Calculated properties

| Crystal | System | Theory | Remark | Result |
|---|---|---|---|---|
| gas-phase reaction In(nacnac) → In + nacnac | nacnac: N,N'-dimethyl-2,4-pentanediiminato | ωB97M(2)//PBE0-D3(BJ) | not checked against measurements; spin-orbit coupling is treated only roughly | bond dissociation enthalpy at 298 K 338.0 kJ/mol |
| bare a-InGaZnO4 | C atom (bonded to 3 H and N; C-N 1.47 Å) of intact adsorbed (3-dimethylaminopropyl)dimethylindium, θ = 0.86 nm⁻² | HSE06 ΔSCF on r2SCAN+rVV10 geometries | not checked against measurements; one small patch, and a learned potential made the glass; partly dissociated, with a bond stretched by over 18%; at best metastable, as a reacted form is lower | core-level C 1s binding-energy shift (relative to C bonded to 3 H and N in gaseous InMe2(dmp)) 1.29 eV |
| gas-phase reaction GaMe2(NEtMe) → GaMe2(NHMe) + C2H4 | - | ωB97M-V//PBE0-D3(BJ) | not checked against measurements | activation enthalpy at 298 K (one step) 283.2 kJ/mol; Gibbs energy of activation at 298 K and 1 bar (one step) 283 kJ/mol; Gibbs energy of activation at 500 K and 1 bar (one step) 282 kJ/mol; Gibbs energy of activation at 700 K and 1 bar (one step) 282 kJ/mol |
| zinc-blende GaAs | P replacing Ga, charge state +2, free-carrier scattering neglected, defect concentration 1 × 10²⁰ cm⁻³ | HSE06 (partly with r2SCAN force constants) + T-matrix and Boltzmann transport | the same calculation in r2SCAN missed its lab check on dopants that give free carriers; the defect's scattering is probably a little low | lattice thermal conductivity at 300 K (free paths limited by boundaries to 20 nm) 5.95 W/(m K); lattice thermal conductivity at 300 K (free paths limited by boundaries to 100 nm) 12.6 W/(m K); lattice thermal conductivity at 300 K (free paths limited by boundaries to 1000 nm) 24.0 W/(m K) |
| β-phase ZrF4(100) | reaction Zr* + 4 F* + 4 HCOOH(g) → Zr vacancy + Zr(HCOO)4(g) + 4 HF(g) at a top Zr atom (originally bonded to 6 F), 1.54 nm² slab cell | ωB97M-V//r2SCAN+rVV10 | r2SCAN+rVV10 missed its lab check on which materials etch | overall reaction energy per atom removed 4.18 eV |
| reaction cyclo[C(CH3)N(CH3)SiHN(CH3)]* → SiHN(C(CH3)(NCH3))(CH3)* on Ir(111) | - | harmonic transition-state theory on r2SCAN+rVV10//rev-vdW-DF2 | the same calculation in rev-vdW-DF2 missed its lab check on barriers | log10 of the forward rate constant in s⁻¹ (200 °C) 4.2; log10 of the forward rate constant in s⁻¹ (300 °C) 5.8; log10 of the forward rate constant in s⁻¹ (400 °C) 6.9; log10 of the backward rate constant in s⁻¹ (300 °C) 5.4 |
| solid C12H24Si3 (SMILES C[Si](C)(C)C#C[Si](C)(C)C#C[Si](C)(C)C) | molecular crystal, space group Fdd2, 2 formula units per primitive cell | rev-vdW-DF2 | - | density 1.018 g/cm³; shortest lattice constant 5.774 Å; middle lattice constant 18.428 Å; longest lattice constant 30.987 Å |
| production of CF2⁻ plus CFCl by dissociative attachment of a free electron to vapor-phase C2F3Cl | parent molecule: chlorotrifluoroethylene | r2SCAN-D4//ωB97X-D3(BJ) | not checked against measurements | thermochemical threshold energy at 0 K 3.30 eV |
| non-crystalline In–Ga–Zn oxide with [In]:[Ga]:[Zn] = 4:2:3 | O atom (bonded to 2 In and 1 Ga; 2.83 Å from the defect) at an O vacancy holding two H (charge 0; as two H on metals; the missing O was bonded to 3 In; nearest metals In at 2.0 Å, In at 2.2 Å, In at 2.3 Å, Ga at 3.0 Å and Zn at 3.1 Å) | HSE06 on r2SCAN geometries | such values missed their lab check; a learned potential made the glass | quadrupole coupling C_Q of ¹⁷O 6.12 MHz |
| polar orthorhombic (Pca21) ZrO2 with Gd on 6.25% of the cation sites, Ce on 3.12% of the cation sites and compensating vacancies on 1.56% of the O sites | stress-free, one quasi-random Zr29Gd2CeO63 cell, uniform polarization reversal with oxygen crossing the cation planes, through Pbcm | DFT (LDA) | not checked against measurements | switching barrier 133.6 meV per formula unit; energy of the reversed state relative to the start, with the dopants left in place 16.4 meV per formula unit; spontaneous polarization (half the charge switched along c) 68.6 μC/cm² |
| the reaction acac* + CH3CH2OH* → Hacac* + CH3CH2O* on Mo(110) | Hacac: acetylacetone (enol), acac: acetylacetonate | harmonic transition-state theory on RPBE//rev-vdW-DF2 | - | log10 of the backward rate constant in s⁻¹ (300 °C, per site at unit coverages) 9.1 |
| a-TiO2 with a surface OH coverage of 4.1 per nm² | reaction O-H* + MoCp2H2 → O-MoH(C5H5)2* + H2 (MoCp2H2 = bis(cyclopentadienyl)dihydridomolybdenum), in-plane cell area 1.46 nm² | rev-vdW-DF2//r2SCAN+rVV10 | r2SCAN+rVV10 missed its lab check on barriers; one patch of a glass that a learned potential made | activation barrier (from the adsorbed state) 1.36 eV; transition-state energy (relative to the separated reactants) 0.15 eV |